Computed values

Formula  Symmetry  Case  Theory  DFT (RPBE) adsorption energy for H* [eV]
Nb5Si3  I4/mcm  (213) surface  RPBE  -1.05